Computed values

[LDA] ordered Cd0.8Zn0.2O (#139) (remark: doubtful): DOS near EF (about ±0.2 eV) = 0.052 states/eV per atom
[PW91] ordered Hf0.5Ti0.5WSi2 (#25), at 10 GPa: DOS near EF (about ±0.2 eV) = 0.391 states/eV per atom